Calculated properties

Q: What does r²SCAN give for an In atom (bonded to 5 O at 2.15 to 2.22 Å) in amorphous In-Ga-Zn oxide (In:Ga:Zn = 1:2:1) (defect-free, quenched sample 7) (remark: such values missed their lab check, which had only other elements; a learned potential made the glass)?
A: The quadrupole coupling constant C_Q of ¹¹⁵In is -161 MHz and the EFG asymmetry parameter η is 0.83.

Q: What does r²SCAN give for an In atom (bonded to 5 O and 1 H; to 6 O without the defect; 2.07 Å from the defect) at an O vacancy holding one H (charge +1; as H on metal; the missing O was bonded to 4 In; nearest metals In at 2.0 Å, In at 2.2 Å, In at 2.4 Å, In at 2.6 Å and In at 3.3 Å) in amorphous ternary oxide containing indium and gallium in a mole ratio of 3 to 1 (remark: such values missed their lab check, which had only other elements; a learned potential made the glass)?
A: The quadrupole coupling constant C_Q of ¹¹⁵In is 176 MHz and the EFG asymmetry parameter η is 0.23.

Task: estimate the HSE06 on r2SCAN geometries result for an In atom (bonded to 5 O; 3.33 Å from the defect) at an O vacancy (charge +2; the missing O was bonded to 1 In and 2 Ga; nearest metals Ga at 1.7 Å, Ga at 2.2 Å, In at 2.3 Å, Zn at 3.1 Å and In at 3.3 Å) in amorphous In-Ga-Zn-O (In:Ga:Zn = 2:1:1) (remark: such values missed their lab check, which had only other elements; a learned potential made the glass; includes a lasting rearrangement of the glass).
Answer: quadrupole coupling constant C_Q of ¹¹⁵In 114 MHz

Q: What does LAK on r2SCAN geometries give for an In atom (bonded to 5 O; 2.88 Å from the defect) at interstitial H (charge -1; as a hydroxyl; nearest metals Zn at 2.5 Å, Zn at 2.5 Å, In at 2.7 Å, In at 2.9 Å and Zn at 3.0 Å) in amorphous In-Zn oxide (In:Zn = 1:2) (remark: such values missed their lab check, which had only other elements; a learned potential made the glass; it may ionize in a larger cell; metals trap two of the electrons, and in HSE06 such forms are almost never as stable as charge +1; includes a lasting rearrangement of the glass)?
A: The quadrupole coupling constant C_Q of ¹¹⁵In is 110 MHz.

Task: estimate the HSE06 on r2SCAN geometries result for an In atom (with a share of the trapped electrons; neighbours O at 2.10, 2.13, 2.26 and 2.47 Å; nearest metal In at 2.75 Å; 2.95 Å from the defect) at interstitial H (charge -1; as a hydroxyl; nearest metals Zn at 2.3 Å, Zn at 2.4 Å, In at 3.0 Å, Ga at 3.0 Å and In at 3.0 Å) in amorphous InGaZnO$_{4}$ quenched at 270 K/ps (remark: such values missed their lab check, which had only other elements; a learned potential made the glass; metals trap two of the electrons, and in HSE06 such forms are almost never as stable as charge +1).
Answer: quadrupole coupling constant C_Q of ¹¹⁵In -373 MHz and EFG asymmetry parameter η 0.65

Task: estimate the LAK on r2SCAN geometries result for an In atom (bonded to 4 O; to 5 O without the defect; 2.29 Å from the defect) at interstitial H (charge -1; as a hydroxyl; nearest metals In at 2.3 Å, Zn at 2.3 Å, Zn at 2.6 Å, In at 2.7 Å and In at 2.8 Å) in amorphous In-Ga-Zn-O (In:Ga:Zn = 3:1:1) (remark: such values missed their lab check, which had only other elements; a learned potential made the glass; it may ionize in a larger cell; metals trap two of the electrons, and in HSE06 such forms are almost never as stable as charge +1).
Answer: quadrupole coupling constant C_Q of ¹¹⁵In 387 MHz

Task: estimate the HSE06 on r2SCAN geometries result for an In atom (bonded to 6 O at 2.10 to 2.31 Å) in amorphous ternary oxide containing indium and gallium in a mole ratio of 2 to 1 (sample 8, generated by quenching, no defect introduced) (remark: such values missed their lab check, which had only other elements; a learned potential made the glass).
Answer: quadrupole coupling constant C_Q of ¹¹⁵In -161 MHz

Task: estimate the HSE06 on r2SCAN geometries result for an In atom (bonded to 5 O at 2.09 to 2.17 Å) in amorphous In-Ga-Zn oxide (In:Ga:Zn = 1:4:1) (defect-free, quenched sample 5) (remark: such values missed their lab check, which had only other elements; a learned potential made the glass).
Answer: quadrupole coupling constant C_Q of ¹¹⁵In 267 MHz

Task: estimate the LAK on r2SCAN geometries result for an In atom (bonded to 6 O; 3.73 Å from the defect) at an O vacancy holding one H (charge -1; as H on metal; the missing O was bonded to 3 In and 1 Ga; nearest metals Ga at 1.9 Å, In at 2.4 Å, In at 2.6 Å, In at 2.7 Å and In at 3.1 Å) in amorphous ternary oxide containing indium and gallium in a mole ratio of 1 to 1 (remark: such values missed their lab check, which had only other elements; a learned potential made the glass; it may ionize in a larger cell; metals trap two of the electrons, and in HSE06 such forms are almost never as stable as charge +1; includes a lasting rearrangement of the glass).
Answer: quadrupole coupling constant C_Q of ¹¹⁵In 233 MHz

Q: What does r²SCAN give for an In atom (with a share of the trapped electrons; neighbours O at 2.19, 2.19, 2.20 and 2.24 Å; nearest metal In at 3.01 Å; 2.76 Å from the defect) at interstitial H (charge -1; as a hydroxyl; nearest metals Ga at 2.7 Å, Zn at 2.7 Å, In at 2.8 Å, In at 3.0 Å and In at 3.2 Å) in amorphous In-Ga-Zn-O (In:Ga:Zn = 10:1:1) (remark: such values missed their lab check, which had only other elements; a learned potential made the glass; it may ionize in a larger cell; metals trap two of the electrons, and in HSE06 such forms are almost never as stable as charge +1; includes a lasting rearrangement of the glass)?
A: The quadrupole coupling constant C_Q of ¹¹⁵In is -173 MHz and the EFG asymmetry parameter η is 0.53.

Q: What does r²SCAN give for an In atom (bonded to 6 O; 3.94 Å from the defect) at an O vacancy holding two H (charge +2; as one H on metal and a hydroxyl; the missing O was bonded to 1 Ga and 3 Zn; nearest metals Zn at 1.9 Å, Zn at 2.0 Å, Zn at 2.3 Å, Ga at 3.1 Å and Zn at 3.4 Å) in amorphous In-Ga-Zn-O (In:Ga:Zn = 2:1:3) (remark: such values missed their lab check, which had only other elements; a learned potential made the glass)?
A: The quadrupole coupling constant C_Q of ¹¹⁵In is 143 MHz and the EFG asymmetry parameter η is 0.49.

Q: What does r²SCAN give for an In atom (neighbours O at 2.06, 2.09, 2.09, 2.18, 2.40 and 2.53 Å; nearest metal Ga at 2.95 Å; 2.69 Å from the defect) at interstitial H (charge +1; as a hydroxyl; nearest metals Ga at 2.5 Å, In at 2.6 Å, Ga at 2.6 Å, In at 2.7 Å and In at 2.9 Å) in amorphous ternary oxide containing indium and gallium in a mole ratio of 1 to 2 (remark: such values missed their lab check, which had only other elements; a learned potential made the glass)?
A: The quadrupole coupling constant C_Q of ¹¹⁵In is 425 MHz and the EFG asymmetry parameter η is 0.27.

Q: What does LAK on r2SCAN geometries give for an In atom (bonded to 5 O; 3.98 Å from the defect) at interstitial H (charge -1; as H on metal; nearest metals Zn at 1.7 Å, Zn at 1.8 Å, Zn at 2.8 Å, Zn at 3.1 Å and In at 3.5 Å) in amorphous ternary oxide containing indium and zinc in a mole ratio of 1 to 1 (remark: such values missed their lab check, which had only other elements; a learned potential made the glass; usually not the lowest form at this charge)?
A: The quadrupole coupling constant C_Q of ¹¹⁵In is 303 MHz.

Q: What does HSE06 on r2SCAN geometries give for an In atom (bonded to 4 O and 1 H; to 5 O without the defect; 2.13 Å from the defect) at two interstitial H from a split H2 (charge 0; as one H on metal and a hydroxyl; the metals nearest to either H are In at 1.9 Å, In at 2.1 Å, In at 2.6 Å, In at 2.6 Å and In at 3.1 Å) in amorphous In2O3 (remark: such values missed their lab check, which had only other elements; a learned potential made the glass; includes a lasting rearrangement of the glass; the sign means little, as η is near 1)?
A: The quadrupole coupling constant C_Q of ¹¹⁵In is 283 MHz.

Q: What does HSE06 on r2SCAN geometries give for an In atom (with a share of the trapped electrons; neighbours O at 2.05, 2.16, 2.27 and 2.29 Å; nearest metal Ga at 2.57 Å; 3.15 Å from the defect) at interstitial H (charge -1; as a hydroxyl; nearest metals Ga at 2.3 Å, Zn at 2.5 Å, Zn at 2.8 Å, Ga at 2.9 Å and In at 2.9 Å) in amorphous In-Ga-Zn-O (In:Ga:Zn = 2:3:1) (remark: such values missed their lab check, which had only other elements; a learned potential made the glass; it may ionize in a larger cell; metals trap two of the electrons, and in HSE06 such forms are almost never as stable as charge +1)?
A: The quadrupole coupling constant C_Q of ¹¹⁵In is -425 MHz and the EFG asymmetry parameter η is 0.35.

Task: estimate the LAK on r2SCAN geometries result for an In atom (bonded to 6 O; to 7 O without the defect; 2.52 Å from the defect) at an O vacancy (charge +2; the missing O was bonded to 4 In; nearest metals In at 2.2 Å, In at 2.4 Å, In at 2.5 Å, In at 2.7 Å and In at 3.6 Å) in amorphous In-Ga-Zn-O (In:Ga:Zn = 4:1:1) (remark: such values missed their lab check, which had only other elements; a learned potential made the glass).
Answer: quadrupole coupling constant C_Q of ¹¹⁵In 177 MHz